Within DFT-r2SCAN, the (011) surface plane of HfFe2Si2 in Pbcm is found to have a WF of 4.3 eV.
The (100) surface of V6Mo5Ir in Immm was studied in DFT-r2SCAN, where its WF equals 4.6 eV.
Within DFT-r2SCAN, the (110) surface plane of Cu2Ag3 in P4/nmm is found to have a WF of 4.4 eV.
The (01-12) surface of Hf3O in R-3c was studied in DFT-r2SCAN, where its WF equals 3.8 eV.
The (201) surface plane of Mg2Ag5 in C2/c was studied in DFT-r2SCAN, where its WF equals 4.3 eV.
The (0001) surface of LiHf3Se6 in P-31m was studied in r2SCAN+rVV10, where its WF equals 3.5 eV.
The (101) surface of FeGa in P4/mmm was studied in DFT-r2SCAN, where its WF equals 4.6 eV.
The (201) surface plane of Nb3Al2 in P4/mbm was studied in DFT-r2SCAN, where its WF equals 4.5 eV.
The (103) surface plane of Y3SiTe2 in Immm was studied in r2SCAN+rVV10, where its WF equals 3.2 eV.
The (201) surface plane of Hf4C3O in Cmmm was studied in DFT-r2SCAN, where its WF equals 2.8 eV.
Within DFT-PBEsol, the (10-12) surface plane of Zr5Sb3S in P63/mcm is found to have a WF of 3.6 eV.
Within DFT-r2SCAN, the (001) surface plane of PrMo2Si2C in P4/mmm is found to have a WF of 2.8 eV.
Within DFT-r2SCAN, the (10-10) surface plane of InTi3N2 in P63/mmc is found to have a WF of 3.5 eV.
Within DFT-r2SCAN, the (010) surface plane of Sc7Ge2Te2 in Imm2 is found to have a WF of 3.7 eV.
The (11-1) surface of Zr2TaC2 in C2/c was studied in DFT-r2SCAN, where its WF equals 3.5 eV.
The (100) surface plane of BaMg5Au3 in Cmcm was studied in DFT-r2SCAN, where its WF equals 3.5 eV.
Within DFT-r2SCAN, the (230) surface plane of Pd2InAs in P21/c is found to have a WF of 4.6 eV.
Within DFT-r2SCAN, the (13-2) surface plane of Ta2Ni9Cu in C2/m (treated as non-magnetic) is found to have a WF of 4.8 eV.
Within DFT-r2SCAN, the (011) surface of Sm3Mg4Ga4 in Immm is found to have a WF of 3.1 eV.
The (10-11) surface plane of hcp Ru in P63/mmc was studied in DFT-r2SCAN, where its WF equals 5.0 eV. Experimentally, Ru (hcp, P63/mmc) has a work function of 4.7 eV.
Within DFT-r2SCAN, the (103) surface plane of RhPd2Be3 in P4/mmm is found to have a WF of 4.8 eV.
The (131) surface plane of Nb2Rh5 in Cmmm was studied in DFT-r2SCAN, where its WF equals 4.4 eV.
The (01-12) surface plane of Ti5Al2CN2 in R-3m was studied in DFT-r2SCAN, where its WF equals 3.8 eV.
Within r2SCAN+rVV10, the (211) surface plane of BaBi3 in Pm-3m is found to have a WF of 3.4 eV.